{"compound": "Bi2Ge2O7", "space_group": "Fd-3m", "system": "+1.2% [001] uniaxial strain", "method": "PET-OMAD-S+D3(BJ) (machine-learned potential)", "cell volume per atom [Å3/atom]": 11.8}